1. Pb4CdTe5 [No. 87], (110) face, d_slab = 21.2 Å: PET-OMAD-S (machine-learned potential) surface energy σ 0.30 J m⁻²
2. BaCd2CSe [No. 156], with -1% equibiaxial strain parallel to (0001) in the ordered crystal's frame: DFT-PBE unit-cell parameter a 4.233 Å, c-axis lattice parameter 7.792 Å
3. pyrite-type RhTe2, (001) face, d_slab = 9.6 Å: DFT (r2SCAN) work function Φ 4.55 eV
4. NaBiS2 [R-3m], neutral Na vacancy, 28-atom cell, from the pure elements: SevenNet-0+D3(BJ) (machine-learned potential) defect formation energy 2.60 eV
5. NbSnSeS3 [No. 6], freestanding sheet, layer count 1: PBE+D3(BJ) DOS at the Fermi level 0.442 states/eV per atom
6. ferroelectric LiTaO3, (11-20) face, d_slab = 7.8 Å: MACE-MPA-0 (machine-learned potential) surface energy σ 1.22 J m⁻²
7. ordered Ta0.5Nb0.5C [No. 187]: DFT (LDA) average DOS within approximately ±0.4 eV of the Fermi level 0.407 states/eV per atom
8. ordered Sn0.2Ge0.8 [No. 12], Sn_Ge^{0} (site 2 of 4), Ge-rich limit, 30-atom supercell: DFT-PBE (remark: doubtful: it includes the strain energy of another functional's geometry) defect formation energy 0.12 eV